Calculations on Sr18Co12O35 (P1) with r2SCAN+U shifted to the HSE06 gap yield a static refractive index n(0) of 2.10, a high-frequency dielectric constant of 4.41, a refractive index at a wavelength of 589 nm of 2.23, a Δn(λ → ∞) of 0.112, a birefringence at 589 nm of 0.156 and a photon energy hν at the 1 per micron onset of direct absorption of 2.72 eV.